Computed values

At the HSE06-D3(BJ)//r²SCAN+rVV10 level, the etch step (*Si)2(*SiH)SiF + HF(g) → (*Si)(*SiH)SiF2 + *SiH (HF breaking the Si-Si back bond; doped with As; As in place of a subsurface Si, two bonds from the site) on (2×1) Si(100) with one hydrogen atom chemisorbed on each atom of the surface dimers (supercell cross-section 1.18 nm²) (remark: a state is metallic, and so sensitive to the k-mesh; its electronic state is in doubt; its k-points omit Γ, so the gap may be too wide) shows a calculated gap of the thin slab with its surface states (before the step) of 0.00 eV and a calculated gap of the thin slab with its surface states (at the transition state) of 0.00 eV.
At the HSE06-D3(BJ)//r²SCAN+rVV10 level, the etch step (*O)SnF3 + HCl(g) → *OH + SnClF3(g) (HCl breaking the last Sn-O back bond; once the site has reacted with 2 HF; Sn in place of the reacting Si atom; the site also has a dative bond to *OH) on (101) surface of α-cristobalite SiO<sub>2</sub> with a single-silanol density of 4.9 nm⁻² (supercell cross-section 1.63 nm²) shows a calculated gap of the thin slab with its surface states (before the step) of 6.85 eV, a highest occupied level of the slab (before the step, relative to vacuum) of -9.62 eV, a lowest unoccupied level of the slab (before the step, relative to vacuum) of -2.77 eV, a calculated gap of the thin slab with its surface states (after the step, with any gaseous product gone) of 7.63 eV, a highest occupied level of the slab (after the step, with any gaseous product gone, relative to vacuum) of -9.07 eV and a lowest unoccupied level of the slab (after the step, with any gaseous product gone, relative to vacuum) of -1.44 eV.
At the HSE06-D3(BJ)//r²SCAN+rVV10 level, the etch step PF3(g) → F (on 1 Si) + PF2 (on 1 N), with the surface's N-Si and N-Si parted (PF3 breaking its P-F bond) on pristine β-Si<sub>3</sub>N<sub>4</sub>(10-10) (supercell cross-section 1.32 nm²) shows a calculated gap of the thin slab with its surface states (before the step) of 2.74 eV, a highest occupied level of the slab (before the step, relative to vacuum) of -5.70 eV, a lowest unoccupied level of the slab (before the step, relative to vacuum) of -2.96 eV and a calculated gap of the thin slab with its surface states (with the products adsorbed) of 2.94 eV.
According to HSE06-D3(BJ)//r²SCAN+rVV10, the etch step (*Ge)2GeF2 + HF(g) → (*Ge)GeF3 + *GeH (HF breaking the Ge-Ge back bond; once the site has reacted with 1 HF) on (2×1) Ge(100) with one hydrogen atom chemisorbed on each atom of the surface dimers (supercell cross-section 1.28 nm²) (remark: its k-points omit Γ, so the gap may be too wide) has a calculated gap of the thin slab with its surface states (before the step) of 1.83 eV, a highest occupied level of the slab (before the step, relative to vacuum) of -5.45 eV, a lowest unoccupied level of the slab (before the step, relative to vacuum) of -3.62 eV, a calculated gap of the thin slab with its surface states (at the transition state) of 1.71 eV and a calculated gap of the thin slab with its surface states (with the products adsorbed) of 1.85 eV.
At the HSE06-D3(BJ)//r²SCAN+rVV10 level, the reaction GaMe3 → GaMe2* + Me* (dissociative adsorption) on bare surface of amorphous InGaZnO<sub>4</sub> (slab area 1.16 nm² per cell) (remark: one patch of a glass that a learned potential made) shows a calculated gap of the thin slab with its surface states (before the step) of 2.99 eV, a highest occupied level of the slab (before the step, relative to vacuum) of -8.02 eV, a lowest unoccupied level of the slab (before the step, relative to vacuum) of -5.03 eV and a calculated gap of the thin slab with its surface states (with the products adsorbed) of 2.34 eV.
At the HSE06-D3(BJ)//r²SCAN+rVV10 level, the etch step HF(g) → F (on 1 Mo) + H (on 2 Mo) (HF splitting its H-F bond, starting over Mo and S) on monolayer MoS2, with one top S in 16 missing (1.40 nm² cell) (remark: its k-points omit Γ, so the gap may be too wide) shows a calculated gap of the thin slab with its surface states (before the step) of 1.68 eV, a highest occupied level of the slab (before the step, relative to vacuum) of -6.28 eV, a lowest unoccupied level of the slab (before the step, relative to vacuum) of -4.60 eV, a calculated gap of the thin slab with its surface states (at the transition state) of 1.80 eV and a calculated gap of the thin slab with its surface states (with the products adsorbed) of 1.84 eV.
At the HSE06-D3(BJ)//r²SCAN+rVV10 level, the etch step (*Ge)(*GeH)(*Si)Si(OH) + HF(g) → (*Ge)(*GeH)SiF(OH) + *SiH (HF breaking the Si-Si back bond) on (100)-oriented Si<sub>0.5</sub>Ge<sub>0.5</sub> with every surface dimer passivated as Si–OH and Ge–H, on alternate sides of the dimer row (initial d(Si–O) = 1.66 Å, d(Si–Si) = 2.36 Å, d(Si–Ge) = 2.40 and 2.47 Å at the reacting Si, 2.36 Å bond cleaved, 1.22 nm² supercell) (remark: its k-points omit Γ, so the gap may be too wide; one random arrangement of the alloy) shows a calculated gap of the thin slab with its surface states (before the step) of 1.89 eV, a highest occupied level of the slab (before the step, relative to vacuum) of -4.99 eV, a lowest unoccupied level of the slab (before the step, relative to vacuum) of -3.10 eV, a calculated gap of the thin slab with its surface states (at the transition state) of 1.97 eV and a calculated gap of the thin slab with its surface states (with the products adsorbed) of 2.07 eV.
According to HSE06-D3(BJ)//r²SCAN+rVV10, the etch step (*NH)2(*O)Si(OH) + HF(g) → (*NH)2(*O)SiF + H2O(g) (HF replacing OH, with a neighbouring group of the surface as the proton's relay) on a-Si<sub>2</sub>N<sub>2</sub>O with coverages of 1.7 nm⁻² for NH<sub>2</sub>, 3.4 nm⁻² for OH and 3.4 nm⁻² for NH (reacting Si: initial d(Si-O) = 1.62, 1.66 Å, d(Si-N) = 1.70, 1.73 Å, 1.62 Å bond broken, 1.18 nm² supercell) (remark: one patch of a glass that a learned potential made; one site of one small amorphous model; the surface is metastable, as it has a lower form) has a calculated gap of the thin slab with its surface states (before the step) of 5.19 eV, a highest occupied level of the slab (before the step, relative to vacuum) of -6.25 eV and a lowest unoccupied level of the slab (before the step, relative to vacuum) of -1.06 eV.